DFT results

We ran r2SCAN+rVV10 on SbTe2 in C2/m and found that its volumetric mass density is 6.27 g cm⁻³, its energy above the convex hull of competing phases is 41 meV/atom, its atomisation energy per atom is 2.67 eV per atom and its N(EF) is 0.33 per eV per atom.
When Pd3PbO4 in Pm-3n is calculated with DFT (PBE), the volumetric mass density is 9.34 g cm⁻³, the energy above the convex hull of competing phases is 41 meV/atom, the atomisation energy per atom is 3.90 eV per atom and the N(EF) is 0.30 per eV per atom.
We ran optB86b-vdW on thallium(I) tetrachlorogallate in I41/a and found that its volumetric mass density is 3.95 g cm⁻³ and its energy above the convex hull of competing phases is 7 meV/atom.
When double perovskite MoMnBa2O6 is calculated with DFT (PBE), the volumetric mass density is 6.22 g cm⁻³, the energy above the convex hull of competing phases is 32 meV/atom and the atomisation energy per atom is 5.62 eV per atom.